Y8Ti [I4/mmm, #139] was studied in DFT (PBEsol), where its lowest optical phonon frequency at Γ (imaginary shown as negative) equals 80.78 cm^-1.
The point defect In_Zn in MnZnTi2O6 [R3, #146] (1 in every 4 substituted) was studied in DFT (PBEsol), where its computed max. energy gap near E_F equals 0.807 eV and its computed HOMO-LUMO gap equals 0.000 eV.
Within DFT (PBEsol), NaCoF3(100) surface [Pnma, #62] (11.2 Å thick film) (remark: not the ground state) is found to have a surface energy γ of 0.52 J/m^2.
The neutral point defect Va_Al (4-fold site) in theta-alumina [C2/m, #12] (oxygen-rich, 30 atoms/cell) was studied in DFT (r2SCAN) (remark: doubtful), where its E_form equals 4.35 eV.